Computed values

crystal	symmetry	theory	volume [Å³ per atom]
LuInAl2O6	P-3m1, trigonal	HISS	10.9
GaSb	-	M06-SX	28.5